Calculated properties

V3Pb2O9 (#9) by PBE+U -> calculated gap between filled and empty bands at the mesh's k-points, which can be wider than the band gap (0 if under 0.1 eV) 1.76 eV